Calculations on Al4SnO7 (space group Pmn21) (at 300 K) with r2SCAN meta-GGA yield a frequency at 50% cumulative lattice thermal conductivity of 51 cm⁻¹ and a frequency at 90% cumulative lattice thermal conductivity of 282 cm⁻¹.
With r2SCAN meta-GGA, we obtain for rhombohedral La6NbO12 (lanthanum niobium oxide) (space group No. 148) an average on-site IFC (La) of 146 N/m, an average on-site IFC (Nb) of 273 N/m and an average on-site IFC (O) of 117 N/m.
With r2SCAN meta-GGA, we obtain for o-zirconium(IV) nitride (remark: without LO-TO splitting) an ω_max(Γ) of 780 cm⁻¹.
With r2SCAN meta-GGA, we obtain for rhombohedral NaSr3NbO6 (sodium strontium niobium oxide) (space group No. 167) (at 300 K) a heat-carrier mean free path (median) of 30 nm, a median group velocity vg of the heat carriers of 3.1 km/s and a median relaxation time of heat-carrying phonons of 9.6 ps.